First-principles data

* cubic Rb2O(111)/cubic SiC2N4(111) junction: r2SCAN+rVV10 interface separation energy 1.22 J/m²
* GaSe(0001) (P63/mmc)/cubic BP(111)B junction: r2SCAN+rVV10 interface separation energy 0.25 J/m², shortest film–substrate distance 2.92 angstrom, dipole potential step across the interface -0.43 eV
* P63/mmc V2AlC(0001) on P4/nmm AgLaOS(001): r2SCAN+rVV10 (remark: this method failed a lab check: work of separation) interface separation energy 1.93 J/m²
* cubic Bi2Ru2O7(100)/HfO2(010) (Pbca) junction: r2SCAN+rVV10 (remark: this method failed a lab check: work of separation) interface separation energy 1.50 J/m²